HSE06 hybrid DFT gives monoclinic Fe2Zr3Si4 in C2/m, monoclinic a density of electronic states g(E) within roughly 0.4 eV on either side of the Fermi level of 0.337 states/eV per atom. DFT (PBEsol) gives an indium substitutional on tin (In_Sn) in rhombohedral AuCu5Sn6 in R-3, rhombohedral (on 1 of 12 sublattice sites) a density of electronic states g(E) within roughly 0.4 eV on either side of the Fermi level of 0.324 states/eV per atom. HSE06 hybrid DFT gives a neutral Mg vacancy in SrMg2Sn4 in P-1 (28-atom cell) a density of electronic states g(E) within roughly 0.4 eV on either side of the Fermi level of 0.310 states/eV per atom. v2-sregTM predicts that a neutral gold-on-palladium antisite (Au_Pd) in hexagonal PdAuO2 in P63/mmc, hexagonal (calculated in a cell of 32 atoms) has a density of electronic states g(E) within roughly 0.4 eV on either side of the Fermi level of 0.548 states/eV per atom. vdW-DF2 predicts that a neutral zinc-on-gallium antisite (Zn_Ga) in triclinic Mg3ZnGa4 in P-1, triclinic (calculated in a cell of 32 atoms) has a density of electronic states g(E) within roughly 0.4 eV on either side of the Fermi level of 0.355 states/eV per atom. r2SCAN meta-GGA predicts that Ag4SnSe5 in I4/m has a density of electronic states g(E) within roughly 0.4 eV on either side of the Fermi level of 0.419 states/eV per atom. optB86b-vdW gives ZrAg4 in C2/m a density of electronic states g(E) within roughly 0.4 eV on either side of the Fermi level of 0.448 states/eV per atom. OFR2 gives a silver substitutional on copper (Ag_Cu) in trigonal Y2CuAl3 in P3m1, trigonal (on 1 of 4 sublattice sites) a density of electronic states g(E) within roughly 0.4 eV on either side of the Fermi level of 0.480 states/eV per atom. r2SCAN meta-GGA gives monoclinic Ni5Cu6 in C2/m, monoclinic a density of electronic states g(E) within roughly 0.4 eV on either side of the Fermi level of 1.097 states/eV per atom. r2SCAN meta-GGA predicts that monoclinic Pt2Cu3 in Pm, monoclinic has a density of electronic states g(E) within roughly 0.4 eV on either side of the Fermi level of 0.527 states/eV per atom. r2SCAN+rVV10 predicts that rhombohedral Ca3BiO6 in R-3, rhombohedral has a density of electronic states g(E) within roughly 0.4 eV on either side of the Fermi level of 0.983 states/eV per atom. HSE03 predicts that a neutral platinum vacancy (V_Pt) (next to 4 Mg and 5 Sc) in orthorhombic MgSc3Pt2 in Pmc21, orthorhombic (calculated in a cell of 24 atoms) has a density of electronic states g(E) within roughly 0.4 eV on either side of the Fermi level of 0.740 states/eV per atom.